Computed values

* anatase TiO2 [I4_1/amd, tetragonal], Al-on-Ti substitution neighboring the H interstitial, charge +1, spin 1/2, about Cs symmetry, nucleus: Ti with 6 O at 1.85 to 2.08 Å, 2.08 Å from the atom with the most spin: PBEsol on HSE06 geometries (remark: a lower, rearranged state exists) A_iso(⁴⁷Ti) 2.60 MHz, A_dip(⁴⁷Ti) (A∥ = A_iso + 2A_dip) -0.15 MHz, quadrupole coupling constant eQV_zz/h for titanium-47 17.2 MHz, ∫(ρ↑ − ρ↓) dV over the atom's Voronoi cell -0.021 electrons